Computed values

* the reaction Mo(C6H6)(CO)2* → Mo(C6H6)(CO)* + CO* on Mo(110): rev-vdW-DF2 (remark: the saddle has no imaginary mode on a rigid slab; the barrier may be too low, as DFT didn't follow the whole path) Mo-C separation at the saddle point for the dissociating bond 3.22 Å, net Bader charge on the adsorbate in the activated complex -1.99 e, ΔZPE‡ (forward) -0.02 eV